## InGaZnO4 (amorphous, quench rate = 3 K/ps), O atom (bonded to 1 In and 4 Zn; 2.69 Å from the defect) at an O vacancy (charge +2; the missing O was bonded to 1 In, 1 Ga and 1 Zn; nearest metals Ga at 2.2 Å, In at 2.3 Å, Zn at 2.3 Å, Zn at 2.7 Å and Zn at 3.2 Å)
r2SCAN results
remark: not checked against measurements; a learned potential made the glass; without the cell's charged background, about 0.2 eV higher per unit of positive charge; with the core hole its sign may differ
initial-state O 1s core-level shift (CLS) from the mean O binding energy in the defect-free film: 0.21 eV
O 1s BE shift (initial state only, same atom, defective minus pristine): -0.02 eV